Computed values

Crystal	Symmetry	Case	Functional	Result
SnKP	P63mc	-	DFT (LDA)	elastic stiffness constant C13 17.91 GPa; elastic stiffness constant C33 51.90 GPa; elastic stiffness constant C44 20.17 GPa; ν_VRH 0.231; isotropic aggregate VP 4.144 km s⁻¹; polycrystalline transverse sound velocity 2.450 km s⁻¹
IrBa2O4	I4/mmm	lattice parameters set to Sr2IrO4 values	DFT-r2SCAN	elastic stiffness constant C13 115.9 GPa; elastic stiffness constant C33 399.8 GPa; elastic stiffness constant C44 30.13 GPa; ν_VRH 0.366; isotropic aggregate VP 5.699 km s⁻¹; polycrystalline transverse sound velocity 2.621 km s⁻¹
Sr2SBr2	R-3m	-	rev-vdW-DF2	elastic stiffness constant C13 10.88 GPa; elastic stiffness constant C33 23.64 GPa; elastic stiffness constant C44 7.26 GPa; ν_VRH 0.269
TaYN2O	P4mm	under an applied pressure of 10 GPa	HSE12s+SOC	elastic stiffness constant C13 149.4 GPa; elastic stiffness constant C33 252.6 GPa; elastic stiffness constant C44 43.06 GPa; ν_VRH 0.340; isotropic aggregate VP 6.087 km s⁻¹; polycrystalline transverse sound velocity 2.994 km s⁻¹
CaSrS2O8	R-3	-	DFT-r2SCAN	elastic stiffness constant C13 42.81 GPa; elastic stiffness constant C33 72.76 GPa; elastic stiffness constant C44 42.20 GPa; ν_VRH 0.292; isotropic aggregate VP 5.336 km s⁻¹; polycrystalline transverse sound velocity 2.889 km s⁻¹
AgRb5As2	R-3m	-	DFT-PBEsol	elastic stiffness constant C13 5.21 GPa; elastic stiffness constant C33 41.05 GPa; elastic stiffness constant C44 3.52 GPa; ν_VRH 0.324; isotropic aggregate VP 2.539 km s⁻¹; polycrystalline transverse sound velocity 1.295 km s⁻¹
CaLaCo4As4	P4/mmm	-	DFT-PBEsol	elastic stiffness constant C13 91.77 GPa; elastic stiffness constant C33 105.9 GPa; elastic stiffness constant C44 69.85 GPa; largest single-site spin moment (m_max) 0.665 Bohr magnetons; ν_VRH 0.295; isotropic aggregate VP 4.861 km s⁻¹
SnCsSb	P63mc	-	optPBE-vdW	elastic stiffness constant C13 12.52 GPa; elastic stiffness constant C33 33.95 GPa; elastic stiffness constant C44 13.94 GPa; ν_VRH 0.255; isotropic aggregate VP 2.753 km s⁻¹; polycrystalline transverse sound velocity 1.580 km s⁻¹
MgRb2Cl2Br2	I4/mmm	-	DFT-r2SCAN	elastic stiffness constant C13 11.06 GPa; elastic stiffness constant C33 38.68 GPa; elastic stiffness constant C44 5.19 GPa; ν_VRH 0.300; isotropic aggregate VP 3.283 km s⁻¹; polycrystalline transverse sound velocity 1.755 km s⁻¹
ZnCd3Se4	R3m	-	DFT-HSE06	elastic stiffness constant C13 35.46 GPa; elastic stiffness constant C33 91.73 GPa; elastic stiffness constant C44 15.92 GPa; ν_VRH 0.343; isotropic aggregate VP 3.761 km s⁻¹; polycrystalline transverse sound velocity 1.839 km s⁻¹
PdPtIr2	P4/mmm	-	DFT-HSE06	elastic stiffness constant C13 242.7 GPa; elastic stiffness constant C33 430.4 GPa; elastic stiffness constant C44 194.6 GPa; ν_VRH 0.294; isotropic aggregate VP 5.027 km s⁻¹; polycrystalline transverse sound velocity 2.717 km s⁻¹
Zn2Be2STe3	R3m	-	DFT-PBEsol	elastic stiffness constant C13 32.03 GPa; elastic stiffness constant C33 124.3 GPa; elastic stiffness constant C44 28.91 GPa; ν_VRH 0.266; isotropic aggregate VP 4.503 km s⁻¹; polycrystalline transverse sound velocity 2.542 km s⁻¹